Simulation summary

crystal & symmetry & case & method & magnetic moment [μB/atom] \\
\hline
Ru4Mn & No. 166 & under 4.5 GPa pressure & DFT-LDA & 0.00 \\
TaV2O6 & No. 102 & - & r2SCAN meta-GGA & 0.33 \\